First-principles data

Calculations on a Ga atom (neighbours O at 1.80, 1.81 and 1.87 Å; H at 1.67 Å; nearest metal Ga at 2.76 Å; 1.67 Å from the defect) at an O vacancy holding one H (charge +1; as H on metal; the missing O was bonded to 3 Ga; nearest metals Ga at 1.7 Å, Ga at 1.8 Å, Ga at 2.6 Å, Ga at 3.3 Å and Ga at 3.4 Å) in amorphous Ga-Zn mixed oxide with a molar Ga-to-Zn ratio of 5:1 with HSE06 ΔSCF on r2SCAN geometries (remark: not checked against measurements; a learned potential made the glass; includes a lasting rearrangement of the glass; without the cell's charged background, about 0.2 eV higher per unit of positive charge) yield a Ga 2p core-level binding energy shift relative to the Ga average in the defect-free film of 0.71 eV. Calculations on interstitial silver atom at a pure-edge Lomer dislocation in silicon (Si) (space group #227) (Burgers vector 1/2⟨110⟩, line along ⟨110⟩, glide plane (001), core structure: 5/7 ring, one defect per 15.4 Å of line) with r2SCAN meta-GGA (remark: the crystal between the cell's cores is strongly sheared) yield a nearest-neighbor distance of Ag in bulk, q = +1 of 2.50 Å and a q_Löwdin(Ag), bulk, defect charge +1 of 0.88 e. Calculations on an interstitial Si atom in GaAl3P4 (gallium aluminum phosphide) (space group #215) (alloy with an ordered atomic arrangement) with r2SCAN meta-GGA (remark: the guest may have taken a host atom's site) yield a Bader charge on Si for defect charge state q = +4 of 2.01 e. Calculations on an O vacancy in amorphous In-Ga-Zn oxide (In:Ga:Zn = 3:2:1) (174-atom sample no. 6) with HSE06 (relaxed in HSE06) + transition-state theory with r2SCAN prefactors (remark: a learned potential made the glass; not checked against measurements; corrected for the glass's own relaxation) yield a base-10 logarithm of the defect diffusivity in cm²/s at 100 °C in the +2 charge state of -22.4, a base-10 logarithm of the defect diffusivity in cm²/s at 200 °C in the +2 charge state of -17.5, a base-10 logarithm of the defect diffusivity in cm²/s at 300 °C in the +2 charge state of -14.2 and a base-10 logarithm of the defect diffusivity in cm²/s at 400 °C in the +2 charge state of -11.9. Calculations on the etch step (*CH2)2(*O)SiF + HF(g) + HF(g) → (*CH2)2SiF2 + *OH + HF(g) (HF breaking the Si-O back bond, with a second HF as the proton's relay; CH2 in place of two of the site's O neighbours) on α-cristobalite SiO2(101) slab terminated by 4.9 single Si–OH groups per nm² of surface (1.63 nm² surface cell) with r2SCAN+rVV10 yield a change in supercell dipole along the outward surface normal, from the pre-reaction surface to the post-reaction surface free of gaseous products of -0.17 e Å. Calculations on the Li-S pair (Li_Zn–S_O) in zinc oxide (ZnO) (charge 0, spin 1/2, about Cs symmetry, nucleus: O with 4 Zn at 1.95 to 1.99 Å, 3.29 Å from the atom with the most spin, mean of 2 alike) with PBEsol on HSE06 geometries (remark: this charge is never the stable one) yield an isotropic hyperfine parameter a for ¹⁷O of -0.87 MHz, a ¹⁷O dipolar hyperfine coupling T (A∥ = a_iso + 2T) of -3.50 MHz, a ¹⁷O quadrupolar coupling constant C_Q of -0.93 MHz and a Voronoi spin population of the atom of 0.020 electrons. Calculations on an O atom (bonded to 1 Ga and 2 Zn at 1.82 to 1.91 Å) (the higher in coupling of 2 such) in amorphous Ga-Zn mixed oxide with a molar Ga-to-Zn ratio of 1:1 (quenched sample no. 7, free of defects) with HSE06 on r2SCAN geometries (remark: such values missed their lab check; a learned potential made the glass) yield a ¹⁷O quadrupole coupling constant (C_Q) of 3.90 MHz. Calculations on gaseous ZnMe(GeH3) (name: (germyl)(methyl)zinc) with G0W0@ωB97X-D3(BJ)//ωB97X-D3(BJ) (remark: not checked against measurements) yield a binding energy of occupied level 8, counted from the highest, with levels of like energy grouped of 21.9 eV. Calculations on halite-type GaN with chromium replacing 25% of the host cations (no applied stress, one SQS realization with cell contents Ga36Cr12N48) with HSE06 on r2SCAN+rVV10 geometries (remark: this method missed its lab check; an electronic state is unsure) yield a theoretical band gap (counting any defect levels) of 2.4 eV. Calculations on a Hf atom (bonded to 6 O at 1.96 to 2.26 Å; 3.0 Å from the defect's centre; 3.0 Å into the amorphous HfO2 from the interface) at an O vacancy with added 2 H (charge +4; 1.8 Å into the amorphous HfO2 from the interface) in a stack of a-HfO2 on a-InGaZn4O7 with r2SCAN ΔSCF on HSE06 geometries (remark: atoms' shifts narrowly missed their lab check; one small model of the interface; includes a wider rearrangement of the stack; the passivant doesn't stay bonded at the defect; the frozen core made Hf's shifts 21% too large in test molecules) yield a Hf 4f CLS vs. mean BE inside defect-free a-HfO2 of 0.74 eV. With HSE06+D3(BJ), we obtain for an interstitial O defect in the near-interface region of an amorphous SiO2/monolayer MoS2 stack (0.1 Å into the monolayer MoS2 from interface 1, bonded to 1 S at charge 0, bonded to 1 S at charge -2) (remark: one site in one model; a charge may be bound only by the small cell) a net spin polarization N↑ − N↓ in charge state -1 of 1 Bohr magnetons, a shortest interatomic distance from the O atom to a bonded neighbour, S, charge state -1 of 1.484 Å, an IAO charge of the O atom, charge state -1 of -0.87 e and a largest atomic Hirshfeld spin population, on Mo, charge state -1 of 0.41 Bohr magnetons. Calculations on the gas-phase ligand-exchange TS for InCl3 + SiF4 → InCl2F + SiClF3 (S = 0 pathway) with ωB97X-D3(BJ) yield a length of the In-Cl bond being cleaved of 2.43 Å, a Mayer bond order for the In-Cl bond being cleaved of 0.59, a length of the Si-F bond being cleaved of 1.75 Å, a Mayer bond order for the Si-F bond being cleaved of 0.77, a forming In–F bond length of 2.16 Å and a Mayer bond order of the developing indium–fluorine bond of 0.29. Calculations on an As-for-Si substitution in beta-silicon nitride (space group #176) (relaxed off-site As, interstitial–vacancy-like configuration, defect charge -3) with HSE06 hybrid DFT yield an on-site force constant of As along the softest direction of 7.6 eV/Å², an intermediate principal on-site spring constant k_mid of arsenic of 15.7 eV/Å² and an on-site force constant of As along the stiffest direction of 25.0 eV/Å². Calculations on Os in solid solution in tantalum disilicide (TaSi2) (space group #180) (chemical-potential range limited by precipitation of the pure elements or by vacancies forming spontaneously, without other compounds as competing phases) with PBEsol on r2SCAN geometries (remark: the same calculation in r2SCAN missed its lab check; this route is in doubt) yield an equilibrium activation energy Q for diffusion via Ta vacancies in the Ta-rich limit, measured from its lowest-energy site of 8.82 eV and an equilibrium activation energy for diffusion by the Ta vacancy mechanism, relative to its most stable site (Si-rich limit) of 7.07 eV. With r2SCAN-D4/SMD//B3LYP-D4, we obtain for Si-O hydrolysis of Si(OH)3-OZr(OH)3 (Zr silicate cluster) aided by H3PO4(aq) (with 3 extra explicit water molecules and 1 M etchant, via an associative route) (remark: this method missed its lab check; the metal has fewer neighbors than in many solids, so may react far more easily than its film; the metal may hold too few waters; forms with a further bridge, which can be much lower, were left out) a log10 of the per-bond transition state theory rate in s⁻¹ at 25 °C in 1 M etchant of -1.0. With PBEsol on r2SCAN+rVV10 geometries, we obtain for fluorine substituting for nitrogen at the 180-degree domain wall on (21-30) in wurtzite GaN (stepped IDB* (a kink each 2½ cells), propagating through movement of those kinks, net defect charge +2, one defect in each 87 Å² of wall) (remark: not checked against measurements; uncorrected for its images' field, which can attract the wall) an E_b to the domain wall (positive if attractive) of 0.339 eV and an absolute domain-to-domain energy difference of the defect of 0.000 eV. With r2SCAN+rVV10, we obtain for AlN (wurtzite), Ca content 16.7% and Zr content 16.7% of cation sites ((0001) film, 0% biaxial strain, Al32Ca8Zr8N48 SQS cell, homogeneous polarization switching via the h-BN-like structure) a V‡ per cation site of 22.18 Å3, a c/a ratio at the transition state of 1.418 and a theoretical band gap (at the transition state) of 1.0 eV. With HSE06 hybrid DFT, we obtain for an added P atom (bonded to 1 Si at 2.33 Å and 2 Ge at 2.35 Å; 0.5 Å into the Si0.75Ge0.25 from the Si0.75Ge0.25/SiO2 interface at the channel's lower face) at a Si dangling bond (backed by two Ge and one Si) with P in place of the Si (charge 0; 0.5 Å into the Si0.75Ge0.25 from the Si0.75Ge0.25/SiO2 interface at the channel's lower face) in a stack of HfO2/SiO2/Si0.75Ge0.25(001) (channel strained to Si) (remark: one small model of the interface; the alloy is an ordered stand-in) a net charge on P from ground-state IAO population analysis of -0.24 e. With r2SCAN meta-GGA, we obtain for a vacant In site at the In-core 90° Shockley partial dislocation in indium phosphide (InP) (space group #216) (Burgers vector 1/6⟨112⟩, line along ⟨110⟩, glide plane (111), core structure: glide set, with the double-period reconstruction, one defect per 16.7 Å of line) (remark: this method missed its lab check in Si; includes the potential of a charged line, which depends on the cell; a neighbour fills the vacancy at the core or in the bulk) an E_b to the dislocation (E_b > 0 attractive), E_F − E_VBM = 0.54 eV of 2.26 eV and an E_b to the dislocation (E_b > 0 attractive), E_F − E_VBM = 1.03 eV of 1.32 eV. With HSE06 hybrid DFT, we obtain for a Si vacancy near the Si3N4/Si(111) interface (depth 7.0 Å in Si (interface 1), site coordinated by 4 Si) (remark: one site in one model) a net spin polarization N↑ − N↓ in charge state -2 of 0.00 Bohr magnetons and a d(Si–Si), shortest across the vacancy in the -2 charge state of 2.98 Å. Calculations on HCOO adsorbed on Mo(110) precovered with 1.1 PhMe per nm² (surface cell area 1.75 nm²) with rev-vdW-DF2 yield a total net Bader charge summed over the adsorbate atoms of -1.34 e, a ΔΦ_ads of -0.05 eV and an upper end of the adsorbate's harmonic vibrational spectrum of 2990 1/cm. Calculations on an O vacancy with added Cl near the interface of SiO2 on Si(001) (model 2) (0.8 Å into the Si from interface 1) with HSE06 hybrid DFT (remark: one site in one model; the passivant doesn't stay bonded at the defect) yield a net spin polarization N↑ − N↓ in charge state -1 of 0.00 Bohr magnetons and an IAO charge of the Cl atom, charge state -1 of -0.52 e. Calculations on an In atom (bonded to 6 O; 3.62 Å from the defect) at interstitial H (charge +1; as a hydroxyl; nearest metals In at 2.6 Å, In at 2.6 Å, In at 2.6 Å, In at 2.7 Å and In at 2.8 Å) in In2O3 (amorphous) with r2SCAN meta-GGA (remark: not checked against measurements; a learned potential made the glass; without the cell's charged background, about 0.2 eV higher per unit of positive charge; with the core hole its sign may differ) yield an In 1s XPS binding energy shift (initial-state approximation) referenced to the mean of all In sites in the defect-free film of -0.43 eV and an initial-state In 1s core-level binding energy shift relative to the same atom in the defect-free structure of 0.05 eV. With LAK ΔSCF on r2SCAN geometries, we obtain for a Ga atom (with a share of the trapped electrons; neighbours O at 1.87, 1.95 and 1.97 Å; nearest metal Ga at 2.42 Å; 1.6 Å from the defect) at an O vacancy (charge 0; the missing O was bonded to 3 Ga; nearest metals Ga at 1.4 Å, Ga at 1.6 Å, Ga at 2.3 Å, In at 3.2 Å and In at 3.7 Å) in amorphous In-Ga mixed oxide with a molar In-to-Ga ratio of 1:2 (remark: not checked against measurements; a learned potential made the glass; includes a lasting rearrangement of the glass) a Ga 2p core-level binding energy shift relative to the Ga average in the defect-free film of -0.18 eV. Calculations on Ru(acac)2(CO)2 adsorbed on Ru(10-15) precovered with 8.9 H per nm² (1.69 nm² cell, acac: acetylacetonate) with r2SCAN+rVV10//rev-vdW-DF2 (remark: the same calculation in rev-vdW-DF2 missed its lab check on clean surfaces; an adsorbed state may be short-lived; it binds differently on the clean surface) yield a change in E_ads with respect to the pristine surface (positive = less strongly bound) of 1.02 eV. With HSE06 hybrid DFT, we obtain for Ru on Zr's site in Pb2ZrTiO6 (space group R3m) a shortest Ru–O bond length, q = +3 of 1.74 Å, a magnitude of the Ru displacement from its lattice site for defect charge +3 of 0.15 Å, a shortest Ru–O bond length, q = +2 of 1.79 Å, a magnitude of the Ru displacement from its lattice site for defect charge +2 of 0.17 Å, a shortest Ru–O bond length, q = +1 of 1.87 Å and a magnitude of the Ru displacement from its lattice site for defect charge +1 of 0.16 Å. Calculations on GeTe (space group R3m) (polar rhombohedral structure, in shear on (11-20) along [-1101], other stresses relaxed) with r2SCAN meta-GGA (remark: the structure may change to another form before the highest stress) yield a strain perpendicular to the slip plane at a shear strain of 12.2% of 11.3 % and a strain perpendicular to the slip plane at a shear strain of 14% of 13.6 %. Calculations on a surface Ge atom (bonded to 4 Ge, and to Al of the adsorbate; 1.8 Å below the adsorbate-free surface's top heavy atom) beside the adsorbed product of the step AlMe2(OiPr) → AlMe(OiPr)* + Me* on Ge(100)-p(2×2) (clean, buckled dimers) (adsorbate coverage of 0.78 per nm²) with r2SCAN+rVV10 (remark: the product may have lower forms) yield a d_min(Ge–Ge) of 2.44 Å, a longest Ge–Ge bond of 2.61 Å and an interatomic distance of the Ge-Al bond (substrate to adsorbate) of 2.73 Å. Calculations on gaseous RuCpEt(CO)2 (name: dicarbonyl(cyclopentadienyl)(ethyl)ruthenium) with binary-encounter-Bethe (BEB) theory on G0W0 levels//ωB97X-D3(BJ) (remark: not checked against measurements) yield a Maxwellian-averaged ionization rate coefficient at an electron temperature of 2 eV of 1.1e-15 m³/s, a Maxwellian-averaged ionization rate coefficient at an electron temperature of 3 eV of 7.7e-15 m³/s, a Maxwellian-averaged ionization rate coefficient at an electron temperature of 5 eV of 4.4e-14 m³/s and a Maxwellian-averaged ionization rate coefficient at an electron temperature of 10 eV of 2.1e-13 m³/s. With rev-vdW-DF2//r2SCAN+rVV10, we obtain for W(CO)6 on 4H-SiC(0001) terminated by one H atom per surface Si atom (molecular adsorption, coverage 1.02 nm⁻²) (remark: not checked against measurements) an adsorption energy (negative if bound) of -0.27 eV. Calculations on interstitial H near the a-ZrO2/a-Al2O3 interface (amorphous ZrO2 layer, 5.8 Å away from interface 2, bonded to 1 oxygen when the charge is +1 and to 2 zirconium when it is -1, Fermi level at the top of the valence band of amorphous ZrO2, with respect to H2 molecules) with r2SCAN meta-GGA (remark: one site in one model; the H stays a proton, with its electrons on the stack's own atoms; not checked against measurements) yield a defect formation energy in charge state 0 of 1.37 eV. Calculations on an O atom (neighbours Ga at 1.90 Å (which has 4 O), Ga at 2.00 Å (3 O), Ga at 2.02 Å (3 O), In at 2.31 Å (6 O); 2.87 Å from the defect) at an O vacancy holding one H (charge -1; as H on metal; the missing O was bonded to 3 Ga; nearest metals Ga at 2.0 Å, Ga at 2.2 Å, Ga at 2.2 Å, Ga at 3.4 Å and In at 3.5 Å) in amorphous In-Ga mixed oxide with a molar In-to-Ga ratio of 1:5 with LAK ΔSCF on r2SCAN geometries (remark: not checked against measurements; a learned potential made the glass; it may ionize in a larger cell; metals trap two of the electrons, and in HSE06 such forms are almost never as stable as charge +1; without the cell's charged background, about 0.2 eV higher per unit of positive charge) yield an O 1s core-level binding energy shift relative to the O average in the defect-free film of 0.15 eV.